Computed values

Ag2PbSi in P63/mmc / DFT-PBE / theoretical band gap 0.00 eV
LaAlO3 (lanthanum aluminum oxide) in P3m1 / DFT-HSE06 / theoretical band gap 3.45 eV [experimental value: LaAlO3 (perovskite, R-3c): band gap 5.6 eV]
cubic hafnium dioxide in Fm-3m / GW (G0W0@PBE) / theoretical band gap 5.22 eV [experimental value: HfO2 (phase not stated): band gap 5.8 eV (approximate)]
HfZrO4 in Pc, -3% biaxial strain in the (001) plane / HSE06@PBE / theoretical band gap 5.99 eV
TiWSi4 in F222 / SCAN / theoretical band gap 0.00 eV
La8Te in P-62m, +4.5% isotropic strain within the (11-20) plane / r²SCAN+D4 / theoretical band gap 0.00 eV
ordered Sn0.5Si0.5O2 in Cmmm, same cell size and shape as GeSiO4 / WC / theoretical band gap 3.90 eV
ordered Ge1.5Si1.5N4 in Pm, -2% isotropic strain within the (001) plane / HSE06@PBE / theoretical band gap 4.66 eV
NaCo5O3F5 in Cm, -1.5% uniaxial strain along [010] / DFT-PBE (remark: not the ground state; doubtful: the gap is so narrow that the bands may be crossed or inverted) / theoretical band gap 0.04 eV
GeSi11 in Pmm2, +1% uniaxial strain along [010] / DFT-HSE06 / theoretical band gap 1.06 eV
SnGe2O6 in C2 / HSE06@PBE / theoretical band gap 4.37 eV
VSnS3Se in P3m1 / DFT-r2SCAN / theoretical band gap 0.00 eV
ordered Cd0.5Zn0.5P2 in F222, same cell size and shape as CdZnAs4 / DFT-HSE06 / theoretical band gap 0.99 eV
AgCrS2 (silver chromium disulfide) in R3m, uniaxial ε_[0001] = +2%, ε⊥ = 0 / r²SCAN+rVV10 / theoretical band gap 1.05 eV
CSi9 in Imm2 / DFT-PBE / theoretical band gap 0.00 eV
WMo2ReSe8 in Pmm2 / optB86b-vdW / theoretical band gap 0.00 eV